DFT results

With DFT-r2SCAN, we obtain for Sc$_4$AsSe$_2$S (P2/m, monoclinic) a principal component of the electric field gradient at the arsenic site of 0.36 ×10²¹ V/m², an asymmetry parameter of the electric field gradient at As of 0.15, a size of the As NMR quadrupolar coupling C$_Q$ of 2.71 MHz, a max. NQR freq. (As) of 1.36 MHz, a principal component of the electric field gradient at the sulfur site of -0.53 ×10²¹ V/m² and an asymmetry parameter of the electric field gradient at S of 0.44.
Calculations on Cs$_3$Sr$_2$I$_2$Cl$_5$ (I4/mmm, tetragonal) with r2SCAN+rVV10 yield a principal component of the electric field gradient at the strontium site of 1.10 ×10²¹ V/m², an asymmetry parameter of the electric field gradient at Sr of 0.00, a size of the Sr NMR quadrupolar coupling C$_Q$ of 8.14 MHz, a max. NQR freq. (Sr) of 1.36 MHz, a principal component of the electric field gradient at the iodine site of 3.09 ×10²¹ V/m² and an asymmetry parameter of the electric field gradient at I of 0.00.
Calculations on Tl₂Cr₂US₆ (C2/m) with DFT-r2SCAN yield a principal component of the electric field gradient at the thallium site of -12.1 ×10²¹ V/m², an asymmetry parameter of the electric field gradient at Tl of 0.08, a principal component of the electric field gradient at the chromium site of -0.73 ×10²¹ V/m², an asymmetry parameter of the electric field gradient at Cr of 0.13, a size of the Cr NMR quadrupolar coupling C$_Q$ of 2.64 MHz and a max. NQR freq. (Cr) of 1.32 MHz.
Calculations on Mg$_5$CoO$_6$ (C2/m, monoclinic) with r2SCAN+U yield a principal component of the electric field gradient at the cobalt site of 10.6 ×10²¹ V/m², an asymmetry parameter of the electric field gradient at Co of 0.07, a size of the Co NMR quadrupolar coupling C$_Q$ of 108 MHz and a max. NQR freq. (Co) of 23.1 MHz.